DFT results

clean Pt(111) surface, surface Pt atom (bonded to 9 Pt, and to N of the adsorbate; 0.2 Å above the adsorbate-free surface's top heavy atom) beside intact adsorbed pyridine, coverage 0.94 per nm²; RPBE ΔSCF on r²SCAN+rVV10 geometries (remark: its lab check passed, but had no case like this); core-level Pt 4f7/2 binding energy (from the Fermi level, calibrated to one measured line) 71.14 eV; core-level Pt 4f7/2 binding-energy shift (relative to the substrate's own line) 0.08 eV